## amorphous form of InGaZnO4, O atom (bonded to 3 In and 1 Ga at 1.87 to 2.47 Å), quenched, defect-free, sample ID 5
r2SCAN with semicore states results
remark: such values missed their lab check; a learned potential made the glass
quadrupole coupling C_Q of ¹⁷O: 2.92 MHz